First-principles data

- AlGeSe (R-3m), temperature: 300: r²SCAN+D4 phonon thermal conductivity along the c axis at 300 K from r2SCAN Boltzmann transport calculations 1.85 W/(m K)
- TlLa2NbMo2O12 (P-1), temperature: 300: DFT-r2SCAN phonon thermal conductivity along the c axis at 300 K from r2SCAN Boltzmann transport calculations 0.71 W/(m K)